We ran ωB97X-D3(BJ) on the gas-phase ligand exchange Ti(CH3)I3 + Al(CH3)3 → Ti(CH3)2I2 + Al(CH3)2I and found that its r(Ti–I) of the reacting bond in the first reactant is 2.51 Å, its BO_Mayer(Ti–I) of the reacting bond in reactant 1 is 1.26, its net charge on the Ti atom in reactant 1 by Hirshfeld partitioning is 0.27 e, its r(Al-C) for the reacting bond of reactant 2 is 1.96 Å, its MBO(Al–C) for the reacting bond in the second reactant is 1.05 and its Hirshfeld partial charge on the Al atom of the second reactant is 0.59 e.